First-principles data

Compound & Symmetry & System & experimental value & Method & Remark & Result \\
\hline
(100)-oriented keatite silicon(IV) oxide surface & - & O termination above Si and O, from the bulk band edges & SiO2 (amorphous): ionisation energy 9.4 eV & hybrid DFT (HSE06) & - & ionisation energy 9.64 eV \\
Pd-Pt-Zn compound PdPtZn & Pm, monoclinic & (100) surface, Zn termination above Pt & - & DFT (r2SCAN) & - & vacuum work function 4.84 eV \\
MnNi3Al2 & P-3m1 & (10-10) surface, ending in NiAl over MnNi & - & DFT (r2SCAN) & - & vacuum work function 4.54 eV \\
zinc-blende gallium monoarsenide & F-43m, cubic & vacancy–Zn complex (Va$_\text{Ga}$–Zn$_\text{Ga}$) & - & DFT (r2SCAN) & Zn_Ga–v_Ga can rearrange into a lower defect & (2-/3-) triple acceptor level above the valence band 0.52 eV; (3-/4-) transition level above the valence band 1.00 eV \\